First-principles data

amorphous In-Ga-Zn-O (In:Ga:Zn = 2:1:3), Zn atom (bonded to 5 O at 1.99 to 2.20 Å), defect-free, quenched sample 2 | r²SCAN with semicore states (remark: such values missed their lab check; a learned potential made the glass) | quadrupole coupling C_Q of ⁶⁷Zn: 17.4 MHz
amorphous InGaZnO4 generated with a cooling rate of 3 K/ps, Zn atom (bonded to 4 O; 2.37 Å from the defect) at interstitial H (charge +1; as a hydroxyl; nearest metals Zn at 2.4 Å, Zn at 2.4 Å, In at 2.6 Å, Zn at 2.7 Å and In at 2.9 Å) | LAK on r²SCAN geometries (remark: such values missed their lab check; a learned potential made the glass) | quadrupole coupling C_Q of ⁶⁷Zn: -12.8 MHz
amorphous In-Ga-Zn oxide (In:Ga:Zn = 4:2:3), Zn atom (bonded to 5 O; 3.66 Å from the defect) at interstitial H (charge +1; as a hydroxyl; nearest metals Zn at 2.3 Å, In at 2.4 Å, Ga at 2.5 Å, Zn at 2.7 Å and In at 3.0 Å) | HSE06 on r²SCAN geometries (remark: such values missed their lab check; a learned potential made the glass; includes a lasting rearrangement of the glass; the sign means little, as η is near 1) | quadrupole coupling C_Q of ⁶⁷Zn: -7.0 MHz
amorphous In-Ga-Zn oxide (In:Ga:Zn = 1:1:2), Zn atom (bonded to 5 O; to 4 O without the defect; 2.55 Å from the defect) at an O vacancy holding two H (charge +2; as one H on metal and a hydroxyl; the missing O was bonded to 1 In, 1 Ga and 2 Zn; nearest metals In at 2.0 Å, Zn at 2.2 Å, Zn at 2.4 Å, Ga at 2.6 Å and Zn at 3.5 Å) | DFT-r2SCAN (remark: such values missed their lab check; a learned potential made the glass; includes a lasting rearrangement of the glass) | quadrupole coupling C_Q of ⁶⁷Zn: -23.6 MHz | field-gradient asymmetry η: 0.14
amorphous In-Ga-Zn oxide (In:Ga:Zn = 3:1:2), Zn atom (bonded to 4 O; 3.82 Å from the defect) at an O vacancy (charge 0; the missing O was bonded to 2 In, 1 Ga and 1 Zn; nearest metals In at 1.5 Å, In at 1.7 Å, Ga at 2.3 Å, Zn at 2.9 Å and Ga at 3.4 Å) | HSE06 on r²SCAN geometries (remark: such values missed their lab check; a learned potential made the glass; includes a lasting rearrangement of the glass) | quadrupole coupling C_Q of ⁶⁷Zn: -21.4 MHz
amorphous indium zinc oxide with an atomic In:Zn ratio of 1:3, Zn atom (bonded to 4 O; 2.40 Å from the defect) at an O vacancy (charge 0; the missing O was bonded to 1 In and 3 Zn; nearest metals Zn at 1.7 Å, In at 1.9 Å, Zn at 2.1 Å, Zn at 2.4 Å and Zn at 3.2 Å) | DFT-r2SCAN (remark: such values missed their lab check; a learned potential made the glass; it may ionize in a larger cell; the sign means little, as η is near 1) | quadrupole coupling C_Q of ⁶⁷Zn: -25.9 MHz | field-gradient asymmetry η: 0.94
amorphous In-Ga-Zn-O (In:Ga:Zn = 1:3:6), Zn atom (bonded to 5 O at 1.96 to 2.35 Å), defect-free, quenched sample 3 | DFT-r2SCAN (remark: such values missed their lab check; a learned potential made the glass) | quadrupole coupling C_Q of ⁶⁷Zn: 34.3 MHz | field-gradient asymmetry η: 0.81
amorphous In-Ga-Zn-O (In:Ga:Zn = 5:1:6), Zn atom (bonded to 4 O and 1 H; to 5 O without the defect; 1.87 Å from the defect) at an O vacancy holding one H (charge -1; as H on metal; the missing O was bonded to 1 In, 1 Ga and 2 Zn; nearest metals Zn at 2.0 Å, In at 2.1 Å, Zn at 2.3 Å, Ga at 2.4 Å and Zn at 2.9 Å) | HSE06 on r²SCAN geometries (remark: such values missed their lab check; a learned potential made the glass; it may ionize in a larger cell; metals trap two of the electrons, and in HSE06 such forms are almost never as stable as charge +1) | quadrupole coupling C_Q of ⁶⁷Zn: -13.5 MHz